First-principles data

Formula; Space group; Case; Theory; Remark; Result; observed
W3O8; P21; -; r2SCAN+U; -; "G 34 GPa; Young's modulus of elasticity 92 GPa"; -
Nb9Bi; P4/nmm, no. 129; -; r2SCAN; -; cell volume per atom 19 A^3/atom; -
Ba2CuMoO6; Cmc21; -; r2SCAN+U; the magnetic order is undecided; net magnetic moment μ 0.1 μ_B/atom; -
KFeS2; Pbca; -; r2SCAN; -; "largest atomic magnetic moment 3.38 μ_B; magnetisation μ0M 0.00 T; energy of the lowest non-ferromagnetic order relative to the ferromagnetic state -539 meV per magnetic atom"; KFeS2 (C2/c): ordered moment = 2.43 μB (for Fe, moment 13 deg from chain axis)
Pb3Bi2Te6(115) surface; Fddd, no. 70; -; r2SCAN+rVV10; -; surface energy σ 0.4 J m-2; -
Sr2MoO4; Immm, no. 71; -; r2SCAN+U; the magnetic order is undecided; net magnetic moment μ 0.0 μ_B/atom; -
Ba3CdTe5; P6_3/m, no. 176; -; r2SCAN+rVV10 with independent particles and HSE06's gap, at long wavelengths; -; "IPA birefringence Δn(0) in the static limit 0.090; long-wavelength refractive index (IPA) 2.81"; -
Mg2HgTe3; P3_1, no. 144; temperature: 900, bands: hse06, carriers: holes, doping: 19; AMSET without the carriers' screening of phonons (r2SCAN's bands fitted to HSE06's, with spin-orbit coupling); -; "μh (AMSET, 900 K) 6 cm² V⁻¹ s⁻¹; hole drift mobility along the second-best axis at T = 900 K from AMSET 6 cm² V⁻¹ s⁻¹; Fröhlich scattering fraction for holes in the impurity-free crystal at 900 K 97 %; 1/τ_POP (holes, pure crystal, 900 K) 315.4 per ps; AMSET-calculated mobility at 900 K for a hole concentration of 10¹⁹ cm⁻³ 6 cm² V⁻¹ s⁻¹; σ (p = 10¹⁹ cm⁻³, 900 K, AMSET) 9 S/cm"; -
Sc4GaO; Cmcm, no. 63; -; r2SCAN; -; "ρ(300 K) for 8 nm × 8 nm wire (r2SCAN, SOC-corrected where applicable) 103.6 micro-ohm cm; r2SCAN Drude scattering time τ of electrons at 300 K, including any SOC correction 8.9 fs; resistivity due to phonon scattering at 77 K, calculated with Ziman's formula 16.55 micro-ohm cm; Drude plasma energy at the r2SCAN level, with any correction for the spin-orbit interaction 2.36 eV; temperature coefficient of the phonon-limited resistivity at 300 K (r2SCAN, with any spin-orbit correction) 0.368 % per K; maximum-to-minimum directional resistivity ratio from r2SCAN with any spin-orbit coupling correction 1.85"; -
MgAl4SiP6; P-421m; temperature: 300; r2SCAN; -; "κL along the highest-κ direction at 300 K (r2SCAN, BTE) 47.16 W/m·K; isotopically pure average lattice thermal conductivity at 300 K (r2SCAN, BTE) 45.46 W/m·K; relative weight of four-phonon processes in the scattering of heat-conducting phonons at 300 K (r2SCAN Boltzmann transport) 6.5 %; Λ50 at 300 K (phonon BTE, r2SCAN) 306.3 nm; lattice thermal conductivity κa at 300 K from r2SCAN BTE calculations 47.16 W/m·K; lattice thermal conductivity along the b axis at 300 K (BTE, r2SCAN) 47.16 W/m·K"; -
KLiTlFeF6; F-43m, no. 216; -; r2SCAN, quasi-harmonic to first order; -; "mean linear thermal expansion coefficient at 300 K from r2SCAN 37.8 10⁻⁶/K; r2SCAN Grüneisen parameter γ at 300 K 2.08; r2SCAN thermal pressure coefficient at 300 K 5.68 MPa/K"; -
K3NaMg2Si2O8; Pc, no. 7; -; r2SCAN+rVV10; -; cell volume per atom 14 A^3/atom; -